DFT results

At the r2SCAN+rVV10 level, Ti5C4N (R-3m) shows a formation energy of -1.2 eV atom⁻¹. According to r2SCAN+rVV10, GaInS3 (P61, No. 169) has a shear modulus μ of 20 GPa and a modulus of elasticity in tension of 50 GPa. According to r²SCAN, Ga2Co3Ge (Cmmm, No. 65) has a current spin polarisation (positive for majority spin) of 43 %, an ω_p,min over all directions of 5.17 eV, a plasma frequency maximized over polarization directions of 5.73 eV, a product of bulk resistivity and electron mean free path of 10.5 10⁻¹⁶ Ω m², a product of bulk resistivity and mean free path along the most favourable axis of 9.8 10⁻¹⁶ Ω m² and a highest ρλ among the transport axes of 12.0 10⁻¹⁶ Ω m². According to r²SCAN, PdK2O2 (Immm, No. 71) has a mean atomic volume of 16 Å3/atom.